Calculated properties

Q: What does ωB97X-D3(BJ) give for gaseous Mg(NH2)(NHtBu)⁻ (doublet, anion of: amido(tert-butylamido)magnesium)?
A: The net Hirshfeld charge on the Mg atom is -0.02 e, the net charge on the amido ligand from Hirshfeld population analysis is -0.46 e, the Hirshfeld charge of the NHtBu ligand is -0.52 e, the net Hirshfeld spin population at the Mg site is 0.87, the Hirshfeld ρ_spin(NH2) is 0.06 and the Hirshfeld spin population on the tert-butylamido ligand is 0.07.

Q: What does ωB97X-D3(BJ) give for gaseous MgH(NEt2) (name: (diethylamido)hydridomagnesium)?
A: The net Hirshfeld charge on the Mg atom is 0.53 e, the Hirshfeld charge q of the H atom bonded only to the central Mg is -0.25 e and the net charge on the diethylamido moiety from Hirshfeld population analysis is -0.27 e.